Simulation summary

DFT (r2SCAN) gives MgCdZn$_2$S$_4$ [I$\bar{4}$2m, no. 121] a volume of 21.7 Å³ per atom.